First-principles data

Compound & Space group & Functional & Net magnetic moment [μB per atom] \\
\hline
Fr2U3Se8 & C2/m & r²SCAN+rVV10 & 0.2 \\
NaAg$_{2}$CuCl$_{6}$ & P1 & r²SCAN+U & 0.0 \\
Sc$_{5}$In$_{4}$Ga & P4/mmm & r2SCAN meta-GGA & 0.0 \\
Cs3Fe2Br9 & P63/mmc & r²SCAN+U+rVV10 & 0.0 \\